We ran r2SCAN+rVV10 on K24Hg4BiAsTe10 (space group R3m) and found that its cell volume per atom is 41.0 Å^3/atom.

We ran r2SCAN+rVV10 on BaLa2Ga2Si3 (space group R-3m) and found that its cell volume per atom is 25.5 Å^3/atom.

We ran r2SCAN+U on Bi2CoO4 (space group P-421c) and found that its cell volume per atom is 15.6 Å^3/atom.

We ran r2SCAN+rVV10 on Cu11Mg4Sn4SbTe20 (space group I-42m) and found that its cell volume per atom is 29.1 Å^3/atom.